Calculated properties

r2SCAN run on Nb5VW2 (space group I4/mmm) finished: mean Bader charge (Nb) = 0.27 e, mean Bader charge (V) = 0.28 e, mean Bader charge (W) = -0.80 e
r2SCAN run on intermetallic Sc2Mg2Tc (space group I4/mmm) finished: interband ε2 (3 eV) = 14, interband ε2 (5 eV) = 5.2
HSE06 run on BaAu2P4 (barium gold phosphide) (space group Fddd) finished: calculated least direct gap = 1.09 eV, calculated band gap with spin-orbit coupling = 0.74 eV, calculated least direct gap with spin-orbit coupling = 1.13 eV
r2SCAN run on HfRuGa2 (space group P21/m) finished: mean Bader charge (Hf) = 1.62 e, mean Bader charge (Ru) = -1.18 e, mean Bader charge (Ga) = -0.22 e
r2SCAN run on Li8AuCd3 (space group Cm) finished: volume = 17.4 Å³/atom
r2SCAN run on Cs2PbZnO4 (space group I-4) finished: volume = 20.2 Å³/atom
r²SCAN+U run on MnInCrO4 (manganese indium chromium oxide) (space group Imma) finished: net moment = 0.00 μB/atom
r²SCAN+U run on MnAmSbO6 (space group P-31c) finished: electron density of states mass = 2.8 m_e, effective density of conduction states at 300 K = 1.1e+20 per cm³, distance to the next conduction band of its spin = 0.05 eV, distance to the conduction bottom of the other spin = 1.22 eV, hole mass = 7.2 m_e, hole density of states mass = 7.0 m_e
r2SCAN run on intermetallic Ga5Sn (space group Immm) finished: volume = 20.1 Å³/atom
r²SCAN+U run on BiVO(PO4) (space group P-1) finished: electrons per atom (filled shells, Bi 6s) = 1.7, band centre from the valence band top (filled shells, Bi 6s) = -10.77 eV, electrons per atom (filled shells, Bi 6p) = 1.4, band centre from the valence band top (filled shells, Bi 6p) = -6.27 eV, electrons per atom (filled shells, V 3d) = 3.4, band centre from the valence band top (filled shells, V 3d) = -0.76 eV
r2SCAN run on GdHgSbO (space group P4/nmm) finished: calculated band gap = 0.00 eV
r2SCAN run on YCu4Al2 (space group I4/mmm) finished: bulk modulus = 120 GPa
r2SCAN run on CaIr4Ga6 (space group I-42m) finished: plasma frequency = 2.53 eV, rms Fermi velocity = 2.88 ×10⁵ m/s, resistivity times mean free path = 25.2 ×10⁻¹⁶ Ω m², lowest plasma frequency = 2.30 eV, highest plasma frequency = 2.92 eV, resistivity times mean free path along best axis = 20.0 ×10⁻¹⁶ Ω m²
r2SCAN run on intermetallic VCr2Ru (space group F-43m) finished: volume = 13.3 Å³/atom
r2SCAN run on intermetallic Mg6GaSn5 (space group P2/m) finished: mean Bader basin volume (Mg) = 7.7 Å³, mean Bader basin volume (Ga) = 31.6 Å³, mean Bader basin volume (Sn) = 38.9 Å³
r2SCAN run on Au2In3Al (space group P-4m2) finished: interband ε2 (3 eV) = 11, interband ε2 (5 eV) = 3.7
r2SCAN run on intermetallic Mg3Ni4Ga (space group I4/mmm) finished: log moment slope with log volume = 2.66, hydrostatic bulk modulus = 111 GPa
r2SCAN run on Sc2Rh5B2Sb (space group P4/mbm) finished: shear modulus = 98.4 GPa, Young's modulus = 255 GPa, Poisson ratio = 0.29, density = 8.96 g/cm³, hydrostatic bulk modulus = 205 GPa, universal anisotropy index = 0.05
r²SCAN+rVV10 run on Cs5BrF4 (space group C2/m) finished: distance to the next valence band = 0.32 eV
r²SCAN+rVV10 shifted to the HSE06 gap run on NaTlOsCl6 (sodium thallium osmium chloride) (space group C2) finished: refractive index at 589 nm (along b) = 2.07, refractive index at 589 nm (at 5° from a) = 2.15, refractive index at 589 nm (nearly perpendicular to the ab plane) = 2.29
r²SCAN+rVV10 run on Ba3InSe4Br (space group I4/mcm) finished: volume = 31.2 Å³/atom
r²SCAN+rVV10 shifted to the HSE06 gap run on C10H14N2O3 (space group P-1) finished: refractive index at long wavelengths = 1.85, electronic permittivity = 3.41, refractive index at 589 nm = 2.01, birefringence at long wavelengths = 0.636, birefringence at 589 nm = 0.965, onset of direct absorption at 1 per μm = 2.91 eV
r2SCAN run on intermetallic Mg3MnAu4 (space group P4/mmm) finished: unscreened plasma energy of free electrons = 7.54 eV, least unscreened plasma energy over polarisations = 7.37 eV, plasmonic quality −ε1/ε2 at 633 nm = 1.7, sunlight absorbed by an opaque piece = 18 %, daylight through a 10 nm film = 28 %, width of hyperbolic range = 0.00 eV
r²SCAN+rVV10 run on RbNaPuS3 (rubidium sodium plutonium sulfide) (space group P21/m) finished: mean Bader basin volume (Rb) = 28.0 Å³, mean Bader basin volume (Na) = 10.3 Å³, mean Bader basin volume (Pu) = 19.2 Å³, mean Bader basin volume (S) = 34.9 Å³
r²SCAN shifted to the HSE06 gap run on CuGaSeS (space group Cc) finished: refractive index at long wavelengths = 2.71, electronic permittivity = 7.34, refractive index at 589 nm = 3.04, birefringence at long wavelengths = 0.043, birefringence at 589 nm = 0.064, onset of direct absorption at 1 per μm = 1.87 eV
r²SCAN+rVV10 run on Ag14Mg2Te9 (space group P-1) finished: mean Bader charge (Ag) = 0.15 e, mean Bader charge (Mg) = 1.62 e, mean Bader charge (Te) = -0.59 e
r²SCAN+SOC run on Ba2OS (space group Pnma) finished: valence spin splitting = 0.00 meV, valence spin splitting coefficient α = 0.00 eV Å, conduction spin splitting = 0.00 meV, conduction spin splitting coefficient α = 0.00 eV Å
r²SCAN+rVV10 run on C3H5N2NaO4S (space group P21/c) finished: electron mass within layers = 7.0 m_e, electron density of states mass = 15 m_e, effective density of conduction states at 300 K = 1.5e+21 per cm³, distance to the next conduction band = 0.00 eV, hole mass = 24 m_e, hole mass within layers = 20 m_e
r2SCAN run on intermetallic YCu2In5 (space group Immm) finished: electrons per atom (filled shells, Y 4d) = 2.0, band centre from the Fermi level (filled shells, Y 4d) = -2.23 eV, electrons per atom (filled shells, Cu 3d) = 9.7, band centre from the Fermi level (filled shells, Cu 3d) = -3.76 eV, electrons per atom (filled shells, In 5s) = 1.1, band centre from the Fermi level (filled shells, In 5s) = -6.09 eV
r2SCAN run on MgRuSn (space group Fdd2) finished: permittivity at 633 nm (ε1) = 11, permittivity at 633 nm (ε2) = 21
r²SCAN+rVV10 run on Td-NbIrTe4 (space group Pmn21) finished: electrons per atom (filled shells, Ir 5d) = 8.0, band centre from the Fermi level (filled shells, Ir 5d) = -3.57 eV, electrons per atom (filled shells, Nb 4d) = 4.3, band centre from the Fermi level (filled shells, Nb 4d) = -2.87 eV, electrons per atom (filled shells, Te 5s) = 1.8, band centre from the Fermi level (filled shells, Te 5s) = -11.72 eV
r2SCAN run on K2B4O7 (space group P-1) finished: bulk over shear modulus = 1.92, longitudinal sound speed = 5.68 km/s, transverse sound speed = 3.15 km/s, mean sound speed = 3.51 km/s, Debye temperature = 457 K, minimum lattice thermal conductivity = 1.3 W/(m K)